DFT results

Au substituting for Ta in amorphous Ta$_{50}$C$_{25}$N$_{25}$, unweighted average over sites by DFT-r2SCAN (remark: a learned potential made the glass) -> q$_{Bader}$(Au) -0.46 e, Bader atomic volume of Au 19.6 Å3, Au magnetic moment 0.0 μ_B, minimum interatomic distance to Au 2.22 angstrom
1H-MoTe$_{2}$ monolayer, free-standing, with one top-side Te point vacancy and one Au atom, adatom arriving from the upper side, at its relaxed position by r2SCAN+rVV10 -> q$_{Bader}$(Au) -0.44 e, Hirshfeld spin population of Au, N↑ − N↓ 0.09 μ_B, total magnetic moment 1 μ_B, distance of closest approach between Au and Mo atoms 2.71 angstrom
Au atom inserted into amorphous Ta$_{2}$N, initially placed in the largest voids and relaxed, averaged over sites by DFT-r2SCAN (remark: a learned potential made the glass) -> q$_{Bader}$(Au) at the energy minimum -1.18 e, Bader volume of Au at its equilibrium site 21.3 Å3, magnetic moment of Au at rest (not at a saddle point) 0.0 μ_B, shortest interatomic distance from Au after relaxation 2.54 angstrom
α-Al$_{2}$O$_{3}$, Au interstitial, charge +1, atom: Au with 4 O at 2.03 to 2.61 Å, part of the defect by DFT-r2SCAN -> net Bader charge on Au in the ground state 0.42 e
tetragonal WSi$_{2}$ (I4/mmm, #139), vacancy-mediated Au diffusion, substitutional on the W site, paired with V_W by DFT-r2SCAN -> Bader charge on Au at the saddle point -1.09 e, magnetic moment of Au at the transition state 0.0 μ_B, relaxation volume ΔV$_{rel}$ at the transition state 14.9 Å3, minimum Au-Si distance at the transition state 2.43 angstrom, minimum Au-W distance at the transition state 2.91 angstrom
Au atom inserted into amorphous Ni$_{50}$Zr$_{50}$, initially placed in the largest voids and relaxed, averaged over sites by DFT-r2SCAN (remark: a learned potential made the glass) -> q$_{Bader}$(Au) at the energy minimum -1.57 e, Bader volume of Au at its equilibrium site 24.1 Å3, magnetic moment of Au at rest (not at a saddle point) 0.0 μ_B, shortest interatomic distance from Au after relaxation 2.58 angstrom
one Au atom on substrate-free monolayer 1H-WS$_{2}$ with one vacant W site, where the adatom comes to rest by r2SCAN+rVV10 -> q$_{Bader}$(Au) 0.19 e, Hirshfeld spin population of Au, N↑ − N↓ 0.08 μ_B, total magnetic moment 1 μ_B, distance of closest approach between Au and S atoms 2.36 angstrom, distance of closest approach between Au and W atoms 3.02 angstrom
isolated Au atom on defective free-standing ML 1T-HfSe$_{2}$ (one V_Se, upper Se sublayer), adatom arriving from the upper side, at its relaxed position by r2SCAN+rVV10 -> q$_{Bader}$(Au) -0.66 e, distance of closest approach between Au and Hf atoms 2.80 angstrom
cubic Al$_{3}$Sc (Pm$\bar{3}$m, #221), vacancy-mediated Au diffusion, substitutional on the Al site, paired with V_Al by DFT-r2SCAN -> gold Bader net charge in the minimum-energy state -2.21 e, μ(Au) in the lowest-energy state 0.0 μ_B, relaxation volume in the lowest-energy state -0.1 Å3, closest Au-Al contact in the lowest-energy structure 2.84 angstrom, closest Au-Sc contact in the lowest-energy structure 2.94 angstrom
one Au atom on free-standing monolayer 1H-MoSe2 with a vacancy of one Mo and three of its Se neighbours (cut from the upper face), where it lands from above by r2SCAN+rVV10 -> q$_{Bader}$(Au) -0.24 e, Hirshfeld spin population of Au, N↑ − N↓ 0.01 μ_B, total magnetic moment 1 μ_B, distance of closest approach between Au and Se atoms 2.61 angstrom, distance of closest approach between Au and Mo atoms 2.67 angstrom
cubic CoSi$_{2}$ (Fm$\bar{3}$m, #225), Au substitutional on Co by DFT-r2SCAN -> Au Bader charge -1.84 e, local magnetic moment on Au 0.0 μ_B, relaxation volume 11.8 Å3, shortest gold-silicon distance 2.50 angstrom
TiC (Fm-3m), Au migration by the vacancy mechanism, on C's site, paired with a vacancy of C by DFT-r2SCAN -> Bader charge on Au at the saddle point -0.78 e, magnetic moment of Au at the transition state 0.0 μ_B, relaxation volume ΔV$_{rel}$ at the transition state 22.7 Å3, minimum Au-C distance at the transition state 2.27 angstrom, minimum Au-Ti distance at the transition state 2.40 angstrom
Au atom inserted into amorphous Ta$_{75}$Si$_{25}$, initially placed in the largest voids and relaxed, averaged over sites by DFT-r2SCAN (remark: a learned potential made the glass) -> q$_{Bader}$(Au) at the energy minimum -1.60 e, Bader volume of Au at its equilibrium site 20.9 Å3, magnetic moment of Au at rest (not at a saddle point) 0.0 μ_B, shortest interatomic distance from Au after relaxation 2.46 angstrom
gaseous trimethyl(trimethylphosphine)gold (AuMe3(PMe3)), Au atom (bonded to 3 C and P), molecule in vacuo by r2SCAN on r2SCAN+rVV10 geometries -> Au Bader charge (ground state) 0.26 e, Bader atomic charge q(Au) in the core-hole final state, hole charge counted 0.50 e
cubic WN (Pm$\bar{3}$m, #221), Au$_{\mathrm{i}}$ migration by DFT-r2SCAN -> Bader charge on Au at the saddle point -0.03 e, magnetic moment of Au at the transition state 0.0 μ_B, relaxation volume ΔV$_{rel}$ at the transition state 17.2 Å3, minimum Au-N distance at the transition state 2.24 angstrom, minimum Au-W distance at the transition state 2.60 angstrom
1H-WSe$_{2}$ monolayer, free-standing, with one top-side Se point vacancy and one Au atom, adatom arriving from the upper side, at its relaxed position by r2SCAN+rVV10 -> q$_{Bader}$(Au) -0.34 e, Hirshfeld spin population of Au, N↑ − N↓ 0.12 μ_B, total magnetic moment 1 μ_B, distance of closest approach between Au and W atoms 2.69 angstrom